DFT (r2SCAN) gives Al2SiO (R-3m) a modulus of elasticity in shear of 39 GPa and a Young modulus of 101 GPa. DFT (PBEsol) gives La3NTe (Cmcm) a modulus of elasticity in shear of 33 GPa and a Young modulus of 86 GPa. r²SCAN+U gives Ni13Ir2O16 (R-3m) a modulus of elasticity in shear of 86 GPa and a Young modulus of 226 GPa. DFT (r2SCAN) gives ReIrSi2 (P21) a modulus of elasticity in shear of 81 GPa and a Young modulus of 214 GPa. DFT (LDA) predicts that LaPd3S4 (Pm-3n) has a modulus of elasticity in shear of 39 GPa and a Young modulus of 105 GPa. r²SCAN+rVV10 gives RbY3F10 (Fm-3m) a modulus of elasticity in shear of 48 GPa and a Young modulus of 124 GPa. DFT (PBEsol) predicts that Ta4PtC4 (I4/m) has a modulus of elasticity in shear of 108 GPa and a Young modulus of 282 GPa. r²SCAN+rVV10 predicts that ZrNi6In2Ga4 (P6/mmm) has a modulus of elasticity in shear of 72 GPa and a Young modulus of 186 GPa. DFT (r2SCAN) predicts that LaYCuPO2 (P63mc) has a modulus of elasticity in shear of 64 GPa and a Young modulus of 162 GPa. r²SCAN+U predicts that FeTi4Sn3O16 (Cmmm) has a modulus of elasticity in shear of 100 GPa and a Young modulus of 258 GPa. r²SCAN+rVV10 gives GdPd15PSe31 (P1) a modulus of elasticity in shear of 20 GPa and a Young modulus of 52 GPa. DFT (r2SCAN) gives Zr8N5 (P-4m2) a modulus of elasticity in shear of 86 GPa and a Young modulus of 224 GPa. r²SCAN+U gives MnTi2O6 (P42/mnm) a modulus of elasticity in shear of 121 GPa and a Young modulus of 310 GPa. DFT (r2SCAN) predicts that PbHf15O32 (P1) has a modulus of elasticity in shear of 97 GPa and a Young modulus of 250 GPa. r²SCAN+U gives Mg12FeO13 (R-3) a modulus of elasticity in shear of 126 GPa and a Young modulus of 303 GPa. DFT (r2SCAN) gives LiCuAl2S4 (I-4) a modulus of elasticity in shear of 31 GPa and a Young modulus of 81 GPa. r²SCAN+rVV10 gives ordered Hg0.25Zn0.75Te (Pm) a modulus of elasticity in shear of 21 GPa and a Young modulus of 55 GPa. DFT (r2SCAN) gives Sc5Ta2C6F2 (R-3m) a modulus of elasticity in shear of 83 GPa and a Young modulus of 198 GPa. r²SCAN+rVV10 gives HgCd35Te28Se8 (P-4m2) a modulus of elasticity in shear of 13 GPa and a Young modulus of 36 GPa. DFT (r2SCAN) predicts that ZrNbGa4 (Pmc21) has a modulus of elasticity in shear of 81 GPa and a Young modulus of 200 GPa. DFT (r2SCAN) predicts that Ba2Ca13Pt6In3 (C2/m) has a modulus of elasticity in shear of 19 GPa and a Young modulus of 50 GPa. DFT (r2SCAN) gives Cd2Ti4N3 (P63mc) a modulus of elasticity in shear of 89 GPa and a Young modulus of 224 GPa. DFT (PBEsol) gives BaBiO3 (P-1) a modulus of elasticity in shear of 30 GPa and a Young modulus of 77 GPa. DFT (r2SCAN) gives CuAlBPN4 (I-4) a modulus of elasticity in shear of 162 GPa and a Young modulus of 405 GPa. DFT (r2SCAN) predicts that MgHf4MoN6 (C2/m) has a modulus of elasticity in shear of 158 GPa and a Young modulus of 396 GPa. DFT (r2SCAN) predicts that Y2Tc2O7 (Fd-3m) has a modulus of elasticity in shear of 102 GPa and a Young modulus of 261 GPa. DFT (r2SCAN) predicts that Mg3In2O6 (C2/m) has a modulus of elasticity in shear of 84 GPa and a Young modulus of 208 GPa. DFT (r2SCAN) gives LiEuN (P42/mmc) a modulus of elasticity in shear of 34 GPa and a Young modulus of 88 GPa. DFT (r2SCAN) predicts that Ba3Si6O9N4 (P3) has a modulus of elasticity in shear of 57 GPa and a Young modulus of 143 GPa. DFT (r2SCAN) gives K3Fe2Co10As36 (P-3) a modulus of elasticity in shear of 97 GPa and a Young modulus of 230 GPa. DFT (PBEsol) predicts that PbSiC2 (P3m1) has a modulus of elasticity in shear of 96 GPa and a Young modulus of 236 GPa. DFT (r2SCAN) predicts that BeGe2B2O8 (I41/acd) has a modulus of elasticity in shear of 172 GPa and a Young modulus of 425 GPa.